| Formula | Symmetry | Case | Functional | Remark | Result |
|---|---|---|---|---|---|
| NiGe | - | (001)-oriented film, about 9 Å thick | DFT (PBEsol) | - | cell parameter a 3.435 Å; cell length b 5.325 Å; average nearest-neighbour interatomic distance 2.333 Å; thickness between the outermost atoms 7.487 Å |
| trigonal In2Ga2STe3 | P3m1 | Pb_In (next to 1 In and 3 Te), 1 in 8 | DFT (LDA) | doubtful: the moment doesn't fit the electron count, so bands are partly filled on this k-mesh | total spin magnetic moment of the cell 0.525 μB; maximum site-projected spin moment 0.065 μB |
| triclinic Li5TiP3 | P-1 | Li_i^{0}, 36-atom cell | DFT (PBEsol) | doubtful: the moment doesn't fit the electron count, so bands are partly filled on this k-mesh | total spin magnetic moment of the cell 0.665 μB; maximum site-projected spin moment 0.157 μB |
| Mg3BrCl5 | - | 2D sheet | PW91 | doubtful: the cell and its end members may not have kept one structure | mixing enthalpy ΔH_mix with respect to MgCl2 and MgBr2 in the same 2D structure 2.155 meV/atom |
| trigonal GaAlBAs3 | P3m1 | Si_Ga, 1 in 9 | DFT (r2SCAN) | - | cell parameter a 3.808 Å; unit cell dimension c 9.441 Å; avg. dopant–NN distance (4 neighbors) 2.354 Å; ΔV_atom/V_atom -0.216 % |
| rhombohedral BiSbTe3 | R3m | - | PBE+D3(BJ) | - | atomic volume 32.5 Å³/atom |
| wurtzite InSb | P63mc | (10-10) surface, 8.1 Å film | LAK | doubtful: it includes the strain energy of another functional's geometry | surface formation energy 0.37 J/m^2 |
| Nb2Mo3 | C2/m | (100) surface, 19.4 Å film | r2SCAN+rVV10 | - | calculated bandgap energy 0.00 eV |